Calculated properties

C28H28N2NiO2S4 (space group P-1, no. 2) by r2SCAN+rVV10 shifted to the HSE06 gap -> long-wavelength limit of the optical refractive index n_∞ 1.83, high-frequency dielectric constant 3.33, n(589 nm) 1.88, birefringence Δn at long wavelengths 0.233, 589 nm birefringence 0.263, ν_d 21
D8m Cr5Si3 by DFT-r2SCAN -> mean Bader atomic volume of chromium 10.7 Å³, mean Bader atomic volume of silicon 14.8 Å³
Ga2Ni3Mg (space group P6_3/mmc, no. 194) by DFT-r2SCAN -> absorptive part of the interband relative permittivity at 0.5 eV 44, absorptive part of the interband relative permittivity at 0.75 eV 34, absorptive part of the interband relative permittivity at 1 eV 23, absorptive part of the interband relative permittivity at 1.25 eV 24, absorptive part of the interband relative permittivity at 1.5 eV 25, absorptive part of the interband relative permittivity at 2 eV 13
Al2Pd8Fe (space group C2/m, no. 12) by DFT-r2SCAN -> mean net atomic charge of Fe from Bader analysis 0.81 e, mean net atomic charge of Pd from Bader analysis -0.59 e, mean net atomic charge of Al from Bader analysis 1.95 e
SrTl3Rb3Br8 (space group R-3m, no. 166) by r2SCAN+rVV10 -> VB1–VB2 splitting 0.00 eV
Ga12NiEr4 (space group Im-3m, no. 229) by DFT-r2SCAN -> g(E_F) 0.16 per eV per atom
Yb4Al6PoO12 (space group I-43m) by DFT-r2SCAN -> theoretical E_gap 0.2 eV
AuGeTe (space group P2_1/c, no. 14) by r2SCAN+rVV10 -> average interband dielectric loss factor ε″ over the 800–2500 nm band 31
ZrFeSi (space group P4/nmm) by DFT-r2SCAN -> shortest Fe–Si bond length 2.46 Å, shortest Zr–Si bond length 2.73 Å
CoP3 (cobalt triphosphide) (space group Im-3, no. 204) by DFT-r2SCAN -> mean Bader atomic volume of cobalt 10.3 Å³, mean Bader atomic volume of phosphorus 15.5 Å³
Ce2RbO4 (space group Cmcm, no. 63) by DFT-HSE06 -> theoretical E_gap 0.4 eV
TiInTe2 (space group P-3m1, no. 164) by r2SCAN+rVV10 -> ε_1 at 633 nm 9.0, Im(ε) at 633 nm 12
Zn5Cu7Ba (space group Imm2, no. 44) by DFT-r2SCAN -> mean atomic volume 15 Å3/atom
AlNi3Si2 (space group P-3m1, no. 164) by DFT-r2SCAN -> nickel 3d occupation number per atom 8.9, band center ε_3d − E_F of occupied Ni states -3.04 eV, aluminum 3p occupation number per atom 2.4, band center ε_3p − E_F of occupied Al states -5.93 eV, silicon 3p occupation number per atom 3.0, band center ε_3p − E_F of occupied Si states -5.67 eV
C16H13N3S2 (space group P2_1, no. 4) by r2SCAN+rVV10 -> mean atomic volume 10 Å3/atom
LaIrSiP (space group P4/nmm) by DFT-r2SCAN -> mean Bader atomic volume of lanthanum 20.7 Å³, mean Bader atomic volume of iridium 22.7 Å³, mean Bader atomic volume of silicon 9.0 Å³, mean Bader atomic volume of phosphorus 27.7 Å³
TiO5Se (space group Pnma, no. 62) by DFT-r2SCAN -> theoretical change in the smallest direct energy gap per unit volumetric strain -1.82 eV, bulk modulus B 86.3 GPa
Ru3HfSc2 (space group P4/mmm, no. 123) by DFT-r2SCAN -> maximum ρλ over the transport axes 9.32 ×10⁻¹⁶ Ω m²
Au3Ag4Pt2 (space group C2/m, no. 12) by DFT-r2SCAN -> ε_1 at 633 nm -9.6, Im(ε) at 633 nm 15
VTiO4 (space group C2/m, no. 12) by r2SCAN+U -> V_zz(Ti) 2.14 ×10²¹ V/m², Ti-site field-gradient asymmetry parameter 0.59, Ti quadrupolar coupling constant C_Q (absolute value) 12.8 MHz, position of the highest-frequency peak in the titanium NQR spectrum 2.64 MHz, V_zz(V) 7.03 ×10²¹ V/m², V-site field-gradient asymmetry parameter 0.05
Sr7Bi3N2 (space group Cmmm) by r2SCAN+rVV10 -> ε_1 at 633 nm 8.9, Im(ε) at 633 nm 3.1
C5H6N2O4 (space group P-1) by r2SCAN+rVV10 -> 44 component of the elastic stiffness tensor in Voigt notation 6.9 GPa, 55 component of the elastic stiffness tensor in Voigt notation 8.2 GPa, 66 component of the elastic stiffness tensor in Voigt notation 9.4 GPa, 14 component of the elastic stiffness tensor in Voigt notation -1.8 GPa, 15 component of the elastic stiffness tensor in Voigt notation 0.8 GPa, 16 component of the elastic stiffness tensor in Voigt notation -1.6 GPa
Al2Pd9Hf (space group P4/mmm, no. 123) by DFT-r2SCAN -> unscreened Drude plasma energy 3.81 eV, minimum unscreened plasma energy over polarizations 3.16 eV, percentage of solar radiation absorbed by an opaque slab 41 %, light transmittance τ_v of a 10 nm layer 13 %, width of the energy range where the principal components of Re ε differ in sign 0.00 eV, average interband dielectric loss factor ε″ over the 800–2500 nm band 33
Ni7AsP2 (space group I4/mmm, no. 139) by DFT-r2SCAN -> absorptive part of the interband relative permittivity at 0.5 eV 65, absorptive part of the interband relative permittivity at 0.75 eV 66, absorptive part of the interband relative permittivity at 1 eV 29, absorptive part of the interband relative permittivity at 1.25 eV 32, absorptive part of the interband relative permittivity at 1.5 eV 24, absorptive part of the interband relative permittivity at 2 eV 16
PdRh2Mg3 (space group Cmmm, no. 65) by DFT-r2SCAN -> absorptive part of the interband relative permittivity at 0.5 eV 48, absorptive part of the interband relative permittivity at 0.75 eV 26, absorptive part of the interband relative permittivity at 1 eV 18, absorptive part of the interband relative permittivity at 1.25 eV 17, absorptive part of the interband relative permittivity at 1.5 eV 18, absorptive part of the interband relative permittivity at 2 eV 17
SrNaRbCl4 (space group P2_1/m, no. 11) by r2SCAN+rVV10 -> VB1–VB2 splitting 0.01 eV
Ba3Ni6V2O24As4 (space group P1, no. 1) by r2SCAN+U -> Pugh's ratio B/G 1.58, longitudinal sound velocity 5.05 km s⁻¹, shear-wave speed c_s 2.96 km s⁻¹, mean sound velocity v_m 3.28 km s⁻¹, Debye temperature θ_D 417 K, minimum phonon thermal conductivity 1.1 W/mK
Ag2BaO4 (space group I4_1/a, no. 88) by DFT-r2SCAN -> V_zz(Ag) 2.69 ×10²¹ V/m², Ag-site field-gradient asymmetry parameter 0.83, V_zz(Ba) 2.30 ×10²¹ V/m², Ba-site field-gradient asymmetry parameter 0.00, Ba quadrupolar coupling constant C_Q (absolute value) 13.1 MHz, position of the highest-frequency peak in the barium NQR spectrum 6.55 MHz
Zn3Pt2Hf (space group P6/mmm, no. 191) by DFT-r2SCAN -> B_0 172 GPa
CaPd2Ge2 (space group P4/nmm) by DFT-r2SCAN -> maximum ρλ over the transport axes 34.3 ×10⁻¹⁶ Ω m²
MgCdGe2O6 (space group C2/c) by DFT-r2SCAN -> shortest Ge–O bond length 1.70 Å, shortest Mg–O bond length 1.99 Å, shortest Cd–O bond length 2.24 Å
CrTl3Sb2Se6 (space group C2/m, no. 12) by DFT-HSE06 -> theoretical E_gap 0.6 eV